Q: What does r2SCAN+D3(BJ) give for TaMo2S6 (Cm)?
A: The density of states within about 0.2 eV of the Fermi level is 0.275 states/eV per atom.

Q: What does SCAN+rVV10 give for Pb substituting for Ag (PbAg) (site 2 of 2) in Ag2Ba2Se3 (P-1) (site fraction 1/8) (remark: doubtful: it includes the strain energy of another functional's geometry)?
A: The substitution energy is 1.16 eV.

Task: estimate the r2SCAN meta-GGA result for Cd substituting for Li (CdLi) in LiO6Sr3Ta (R-3c) (site fraction 1/4).
Answer: lattice constant a 9.809 Å, lattice constant c 11.46 Å, mean distance from the doped site to its 6 nearest neighbours 2.483 Å and change in volume per atom 2.485 %

Q: What does DFT (PBEsol) give for C2NbV2 (R-3m)?
A: The volume is 10.9 Å³ per atom.

Q: What does vdW-DF-C09 give for CaCuPdZn(11-20) (R3m) (6.4 Å thick film) (remark: doubtful)?
A: The density of states within about 0.2 eV of the Fermi level is 0.376 states/eV per atom.

Q: What does r2SCAN meta-GGA give for BaCo4P4Y (P4/mmm) (remark: without LO-TO splitting)?
A: The highest zone-center phonon frequency is 375 cm⁻¹.

Q: What does DFT (PBEsol) give for a neutral N vacancy (VN) in N2S2SeY4 (C2/m) (pure-element reservoirs, 27-atom supercell)?
A: The formation energy is 3.29 eV.

Q: What does r2SCAN meta-GGA give for a neutral Fe-on-Ir antisite in Fe3Ir (Fm-3m) (32-atom cell, Ir-rich)?
A: The formation energy is 0.66 eV.

Q: What does r2SCAN meta-GGA give for scheelite-type LuO4V(101) (I41/a) (9.0 Å thick film)?
A: The electron affinity is 3.10 eV.

Task: estimate the PET-OMat-S (machine-learned potential) result for Ni3B (I-42m).
Answer: formation energy -0.22 eV per atom
Experimentally, Ni3B (orthorhombic, Pnma) has a formation enthalpy of -88.9 kJ/mol (298 K).

Task: estimate the r2SCAN+SOC result for the (10-11) surface of YAlSi2 (P-3m1) (16.9 Å film) (remark: doubtful: it includes the strain energy of another functional's geometry).
Answer: surface energy 1.42 J/m²

Q: What does HSE06 hybrid DFT give for Hf3AlC (Cmcm) (remark: doubtful: it includes the strain energy of another functional's geometry)?
A: The formation energy is -0.69 eV per atom.